Calculated properties

formula; symmetry; case; theory; remark; me* [m₀]
AlB3N4; Imm2; at 4 GPa; PBE+D3(BJ); -; 0.50
MoSTe; -; 2D sheet, -2% uniaxial strain along a shortest lattice vector; DFT (PBE); doubtful; 0.66
AlB4N5; R3m, no. 160; -; GFN1-xTB (tight binding); -; 2.55
Pb2ZrTiO6 (lead zirconate titanate 50/50); P4/mmm, no. 123; -; DFT (PBE); doubtful; 0.77